Computed values

Task: estimate the DFT-r2SCAN result for Ga2Tl2S3Te [Pm].
Answer: mean distance from the Tl site to its first shell of neighbours 2.903 Å